Simulation summary

Q: What does r2SCAN give for interstitial Fe in ZnSe (q = +1, spin state 2S = 3)?
A: The distance from Fe to each of its 4th through 6th closest Se neighbors is 2.89 Å and the Fe–Se stretching force constant for the 4th to 6th nearest Se atoms is 0.7 eV/Å².